## CuGd2KSe4 (Cmcm, orthorhombic)
r²SCAN+rVV10 results
density ρ: 5.92 g/cm^3
signed distance to the hull of all other phases (positive above): -18 meV/atom
cohesive energy of the solid: 4.79 eV per atom